Calculations on Bi₂Sc₃Te [C2/c] with MACE-MPA-0 (machine-learned potential) yield a bulk elastic modulus of 59 GPa.

Calculations on a Ni-on-Pd substitution (Ni_Pd) (14-fold site) in MgP₂Pd₅Y [P4/mmm] (1 in 20) with r²SCAN yield a density of states N(E) averaged over approximately EF ± 0.4 eV of 0.264 states/eV per atom.